DFT results

According to CCSD(T)//ωB97X-D3(BJ), the gas-phase dissociative ionization e⁻ + HCOOMe → CH2OCHO + H⁺ + 2 e⁻ (parent molecule: methyl formate) has a thermochemical threshold at 0 K of 17.83 eV.
According to transition-state theory on r²SCAN+rVV10, the reaction [C5H7O2]* + Ru(EtCp)2 → EtCp* + [C5H7O2]Ru(EtCp)* (Ru(EtCp)2 = bis(ethylcyclopentadienyl)ruthenium) at a full inhibitor layer of acetylacetone (enol) (bound by Hacac → C5H7O2* + ½ H2; 3.3 per nm²) on bare Mo(110) (1.54 nm² cell, gas at 10 Pa) (remark: not checked against measurements; from a constrained structure, not a true saddle; the final products' energy is unknown; with estimated vibrations) has a log10 of the net turnover frequency in s⁻¹ at 150 °C, neglecting competing reactions of -57.2, a log10 of the net turnover frequency in s⁻¹ at 250 °C, neglecting competing reactions of -46.6 and a log10 of the net turnover frequency in s⁻¹ at 350 °C, neglecting competing reactions of -39.3.
At the LAK + Boltzmann transport with a constant mean free path level, La₂RhSi₃ (No. 191) (r2SCAN structure) (remark: not checked against measurements) shows a transverse Lorentz-force magnetoresistance Δρ/ρ (mean over three axes, B × MFP = 100 T nm) of 4.7 %, a transverse Lorentz-force magnetoresistance Δρ/ρ (mean over three axes, B × MFP = 1000 T nm) of 99 %, a longitudinal orbital magnetoresistance Δρ/ρ at Bℓ = 100 T nm, averaged over three axes of 2.7 % and a longitudinal orbital magnetoresistance Δρ/ρ at Bℓ = 1000 T nm, averaged over three axes of 35 %.
According to rev-vdW-DF2, CH₂_ads on nickel (111) has a net Bader charge of the adsorbate of -0.38 e, a ΔΦ upon adsorption (1 adsorbate per 0.85 nm²) of -0.31 eV and a wavenumber of the stiffest harmonic adsorbate mode of 2961 cm⁻¹.
At the r²SCAN+rVV10 level, the reaction Si-H* + Si2Cl6 → Si-Si(SiCl3)Cl2* + HCl on H-capped silicon (100)-(2×1) surface, one H on each atom of the dimers (1.18 nm² cell) (remark: not checked against measurements) shows a reaction energy from the separated reactants to the adsorbed products of 0.39 eV, a ΔE_rxn (separated reactants → separated products) of 0.39 eV and an energy cost of desorbing the volatile by-product of 0.00 eV.
At the r²SCAN+rVV10 level, a free-standing (111) film of 5 cation layers cut from polar orthorhombic (Pca21) ZrO2 (polar axis c, with 1 × (F⁻ added on the positive face and O replaced by F on the negative face) per 46 Å² cell) (remark: not checked against measurements) shows a mean bond distance from O to its 4 nearest-neighbor cations at the surface the polarization points away from of 2.19 Å and a mean Bader charge on O atoms coordinated to 4 cations on the negatively poled surface of -1.34 e.
At the r²SCAN+rVV10 level, Sr-doped monoclinic Hf₀.₅Zr₀.₅O₂ (P21/c) with Sr on 3.12% of cation sites and charge-compensating vacancies on 1.56% of O sites (clamped to the polar phase's (111) plane at +2% biaxial strain, in its own lowest orientation, one quasi-random Zr16Hf15SrO63 cell) shows an effective number of nearest neighbors of Sr of 5.8, a d_mean(Sr), bond length of 2.415 Å, an effective number of nearest neighbors of Hf of 6.6, a d_mean(Hf), bond length of 2.123 Å, an effective number of nearest neighbors of Zr of 6.6 and a d_mean(Zr), bond length of 2.136 Å.
At the LAK on r²SCAN geometries level, an O atom (bonded to 2 In and 1 Ga; 3.14 Å from the defect) at interstitial H (charge -1; as H on metal; nearest metals Zn at 1.6 Å, Zn at 1.7 Å, Ga at 3.1 Å, In at 3.3 Å and In at 3.3 Å) in amorphous InGaZnO_x (In/Ga/Zn molar ratio 3/1/2) (remark: such values missed their lab check; a learned potential made the glass; usually not the lowest form at this charge) shows a ¹⁷O NMR quadrupolar coupling parameter C_Q of 4.87 MHz.
According to PBEsol, AlN (wurtzite), Sc content 16.7% of cation sites ((0001) film at 0% biaxial strain, one quasi-random Al40Sc8N48 cell) (remark: the same calculation in r2SCAN+rVV10 missed its lab check) has an ordinary component of the high-frequency dielectric tensor, E ⊥ c of 4.98 and a high-frequency relative permittivity ε∞ along c of 5.25.
According to r2SCAN, an O atom (bonded to 2 Ga and 1 Zn; to 2 Ga and 2 Zn without the defect; 3.04 Å from the defect) at an O vacancy (charge +2; the missing O was bonded to 1 In, 2 Ga and 1 Zn; nearest metals Zn at 2.3 Å, In at 2.6 Å, Ga at 2.8 Å, Ga at 2.9 Å and Ga at 3.1 Å) in amorphous InGaZnO_x (In/Ga/Zn molar ratio 1/3/6) (remark: not checked against measurements; a learned potential made the glass; without the cell's charged background, about 0.2 eV higher per unit of positive charge; with the core hole its sign may differ) has an O 1s binding energy shift in the initial-state approximation, relative to the O mean in the pristine film of -0.08 eV and an O 1s BE shift (initial state only, same atom, defective minus pristine) of -0.40 eV.
At the r2SCAN level, In,Nb-codoped polar orthorhombic HfO₂ (Pca2₁) with 12.5% In and 12.5% Nb on the cation sites (stress-free, one quasi-random Hf24In4Nb4O64 cell, single domain, axis 1 the long one and 3 along the polarization as counted from fluorite) (remark: not checked against measurements) shows a second-order elastic constant C44 of 89 GPa, a second-order elastic constant C55 of 78 GPa and a second-order elastic constant C66 of 120 GPa.
At the rev-vdW-DF2 level, benzotriazole adsorbed on Ir(111), with a quarter layer of O in fcc hollows (2×2) (coverage 0.98 per nm², intact) (remark: not checked against measurements) shows an Ead (negative values indicate attraction to the surface) of -1.65 eV.